* a free-standing (001) film of 4 cation layers cut from polar orthorhombic (Pca21) HfO2, polar axis c, 1×2 cell, with 1 × (O²⁻ added on the positive face and O²⁻ taken off on the negative face) per 52 Å² cell, faces named by its polarization as cut: r2SCAN+rVV10 (remark: not checked against measurements; the film left that phase as it relaxed, and what it became depends on the search) mean bond length in cation layer 1 (counted from the polarization's positive face) 2.028 Å, mean bond length in cation layer 2 (counted from the polarization's positive face) 2.119 Å, mean bond length in cation layer 3 (counted from the polarization's positive face) 2.119 Å, mean bond length in cation layer 4 (counted from the polarization's positive face) 2.039 Å
* free-standing (110) slab of polar orthorhombic (Pca21) ZrO₂ with 4 cation layers, bare slab, polar direction along c: r2SCAN+rVV10 (remark: not checked against measurements) mean bond length in cation layer 1 (counted from the surface, mean of both faces) 2.074 Å, mean bond length in cation layer 2 (counted from the surface, mean of both faces) 2.138 Å